Computed values

- wurtzite AlN (#186), H_{i}-Sc_{Al}, charge 0, spin 1/2, about Cs symmetry, nucleus: Al with 4 N at 1.87 to 1.89 Å, 3.98 Å from the atom with the most spin: HSE06 (remark: this charge is never the stable one; the isotropic part lacks core polarization) aluminum-27 A-tensor principal value closest to zero 22.2 MHz, aluminum-27 A-tensor principal value ranked second by magnitude 22.3 MHz, ²⁷Al principal hyperfine constant A_ii (largest in magnitude) 30.0 MHz